Simulation summary

Within DFT (PBEsol), tetragonal Zr2CuZn [#123] is found to have a ΔHf of -0.20 eV atom⁻¹.
Within DFT (PBEsol), tetragonal BaSrSn2N4 [#82] (under uniaxial strain of +0.5% in the [110] direction) (remark: doubtful) is found to have an average high-frequency dielectric constant of 6.814 and an isotropically averaged refractive index n(λ → ∞) of 2.610.
Within WC, L12 ZnPt3 [#221] (in the unit cell of CoPt3) (remark: doubtful) is found to have a mean density of states in a window of roughly ±0.2 eV centred on EF of 0.888 states/eV per atom and an average Fermi velocity of 4.111 10⁵ m/s.
tetragonal ordered AlP0.25As0.75 [#115] was studied in DFT-LDA, where its Debye characteristic temperature from elastic data equals 418.0 K.
Within HISS, tetragonal Ti3RePd2 [#123] (in the unit cell of Ti3ReNi2) (remark: without LO-TO splitting) is found to have an ω_max(Γ) of 350 1/cm.
cubic CaHfF6 [#225] was studied in DFT (PBEsol) (remark: doubtful: two programs disagree under PBEsol; without LO-TO splitting), where its ω_max(Γ) equals 642 1/cm.
tetragonal RbK2H2F [#139] (+1.5% biaxial strain parallel to (001)) was studied in r2SCAN meta-GGA, where its computed Eg (direct) equals 4.260 eV.
Within r2SCAN+rVV10, InGaTe2 [P3m1] is found to have a ΔHf of -0.40 eV atom⁻¹.
trigonal Ga3Al2BP6 [#156] (in the unit cell of Ga3Al2BAs6) was studied in HSE06 hybrid DFT, where its computed band gap equals 1.23 eV.
Within ωB97X, 2H-Si0.5Ge0.5 (under 1.5 GPa pressure) is found to have a computed band gap of 5.20 eV. Experimentally, Si0.5Ge0.5 (alloy, amorphous) has an optical gap of 1.43 eV (film, hydrogenated a-Si,Ge:H, about 50 at.% Ge, magnetron sputtered, Tauc plot).
Within r2SCAN meta-GGA, monoclinic Au3Zn2 [#12] is found to have a mean density of states in a window of roughly ±0.4 eV centred on EF of 0.239 states/eV per atom.
Within PET-OMat-S (machine-learned potential), Ca3La2 [R-3m] (at 8 GPa) is found to have a mean atomic volume of 30.7 Å³ per atom.